Computed values

Formula & Symmetry & Theory & Remark & Formation energy [eV per atom] \\
\hline
Ga4NbZr & F-43m, no. 216 & LDA & - & -0.39 \\
GaO4Ta & Cmmm, no. 65 & HSE & - & -2.54 \\
Pd2CuSn & I4/mmm & r²SCAN & - & -0.39 \\
HgBr3 & C2 & PET-OMAD-S (machine-learned potential) & doubtful: it relaxed to a cell whose proportions differ from the given one's by over 8% & -0.46 \\
Hf2NiV3 & R-3m, no. 166 & PET-OMat-S (machine-learned potential) & - & -0.17 \\
NiW & Pmma, no. 51 & vdW-DF2 & - & 0.04 \\
S5SeSn7Te & R3m, no. 160 & HSE & - & -0.33 \\
Ba3BeN2Se & P4/mmm & LAK & - & -1.03 \\
CNNbTi & Pmm2, no. 25 & TM & - & -0.77 \\
Cs2S2Se2SrZn2 & C2/m, no. 12 & r²SCAN & - & -1.46 \\
CaIrGaSi & R3m & r²SCAN+rVV10 & doubtful: it includes the strain energy of another functional's geometry & -0.69 \\
Mo4Se3 & R-3m, no. 166 & LDA & - & 0.09 \\